Formula  Case  Method  Remark  Result
amorphous phase of In-Ga-Zn-O with 1:3:6 cation stoichiometry  O atom (neighbours Zn at 1.86 Å (which has 3 O), Ga at 1.90 Å (4 O), Zn at 1.99 Å (4 O), Zn at 2.07 Å (3 O); 2.73 Å from the defect) at an O vacancy holding one H (charge +1; as H on metal; the missing O was bonded to 1 Ga and 2 Zn; nearest metals Ga at 1.8 Å, Zn at 1.9 Å, Zn at 2.3 Å, Zn at 2.6 Å and Ga at 3.3 Å)  HSE06 on r²SCAN geometries  such values missed their lab check; a learned potential made the glass; the sign means little, as η is near 1  ¹⁷O NMR quadrupolar coupling parameter C_Q -1.90 MHz; quadrupole asymmetry parameter η 0.98
amorphous InGaZnO4 (cooled at 3 K/ps)  O atom (bonded to 1 In, 2 Ga and 1 Zn; 3.20 Å from the defect) at an O vacancy holding one H (charge -1; as H on metal; the missing O was bonded to 3 In; nearest metals In at 1.6 Å, In at 2.1 Å, In at 2.2 Å, Ga at 2.9 Å and Ga at 3.5 Å)  LAK on r²SCAN geometries  such values missed their lab check; a learned potential made the glass; metals trap two of the electrons, and in HSE06 such forms are almost never as stable as charge +1  ¹⁷O NMR quadrupolar coupling parameter C_Q -1.62 MHz
a-In-Zn-O (cation ratio In:Zn = 2:1)  O atom (bonded to 2 In and 1 Zn; 3.89 Å from the defect) at interstitial H (charge +1; as a hydroxyl; nearest metals In at 2.6 Å, Zn at 2.6 Å, In at 2.7 Å, In at 3.1 Å and In at 3.2 Å)  r²SCAN  such values missed their lab check; a learned potential made the glass; includes a lasting rearrangement of the glass  ¹⁷O NMR quadrupolar coupling parameter C_Q 5.09 MHz; quadrupole asymmetry parameter η 0.63
amorphous phase of In-Ga-Zn-O with 4:1:1 cation stoichiometry  O atom (bonded to 1 In, 1 Ga and 2 Zn at 1.83 to 2.17 Å), melt-quench model no. 2, without defects  HSE06 on r²SCAN geometries  such values missed their lab check; a learned potential made the glass  ¹⁷O NMR quadrupolar coupling parameter C_Q -2.59 MHz
amorphous phase of In-Ga-Zn-O with 2:2:1 cation stoichiometry  O atom (bonded to 2 In and 1 Ga; 3.69 Å from the defect) at interstitial H (charge -1; as a hydroxyl; nearest metals Ga at 2.4 Å, Zn at 2.6 Å, Zn at 2.6 Å, In at 2.8 Å and Ga at 2.9 Å)  HSE06 on r²SCAN geometries  such values missed their lab check; a learned potential made the glass; it may ionize in a larger cell; metals trap two of the electrons, and in HSE06 such forms are almost never as stable as charge +1  ¹⁷O NMR quadrupolar coupling parameter C_Q -3.46 MHz
a-In-Zn-O (cation ratio In:Zn = 1:3)  O atom (neighbours Zn at 2.05 Å (which has 4 O), Zn at 2.05 Å (4 O), Zn at 2.13 Å (3 O), In at 2.16 Å (5 O); 1.91 Å from the defect) at an O vacancy (charge 0; the missing O was bonded to 1 In and 3 Zn; nearest metals Zn at 1.4 Å, Zn at 1.8 Å, In at 2.0 Å, Zn at 2.5 Å and Zn at 3.1 Å)  r²SCAN  such values missed their lab check; a learned potential made the glass; the structure isn't a minimum in HSE06  ¹⁷O NMR quadrupolar coupling parameter C_Q 2.82 MHz; quadrupole asymmetry parameter η 0.40
amorphous In-Ga-Zn oxide (In:Ga:Zn = 5:1:6)  O atom (bonded to 4 In; 2.86 Å from the defect) at interstitial H (charge +1; as a hydroxyl; nearest metals In at 2.6 Å, In at 2.6 Å, In at 2.7 Å, In at 2.8 Å and Zn at 3.5 Å)  r²SCAN  such values missed their lab check; a learned potential made the glass; includes a lasting rearrangement of the glass  ¹⁷O NMR quadrupolar coupling parameter C_Q 4.13 MHz; quadrupole asymmetry parameter η 0.63
amorphous phase of In-Ga-Zn-O with 4:2:3 cation stoichiometry  O atom (bonded to 3 In and 1 Ga; to 3 In without the defect; 2.74 Å from the defect) at an O vacancy holding one H (charge -1; as H on metal; the missing O was bonded to 2 In and 1 Ga; nearest metals In at 1.9 Å, In at 2.1 Å, Ga at 2.9 Å, In at 3.1 Å and Ga at 3.2 Å)  LAK on r²SCAN geometries  such values missed their lab check; a learned potential made the glass; it may ionize in a larger cell; metals trap two of the electrons, and in HSE06 such forms are almost never as stable as charge +1; includes a lasting rearrangement of the glass; the sign means little, as η is near 1  ¹⁷O NMR quadrupolar coupling parameter C_Q -1.51 MHz